{"formula": "B-tantalum pentoxide", "sg": "C2/c", "case": "interstitial As (As_i)", "xc": "r2SCAN with HSE06 band edges", "remark": "a lower state may be missing; the host's gap is unsure", "transition level (+3/-1) above Ev [eV]": 3.60, "transition level (+3/-1) below Ec [eV]": 1.14}
{"formula": "GeAsSe", "sg": "Pnna", "case": "interstitial C", "xc": "HSE06", "remark": "a lower state may be missing; this method missed its lab check", "donor level (+1/0) above Ev [eV]": 0.96, "donor level (+1/0) below Ec [eV]": 1.35, "transition level (0/-2) above Ev [eV]": 1.80, "transition level (0/-2) below Ec [eV]": 0.51}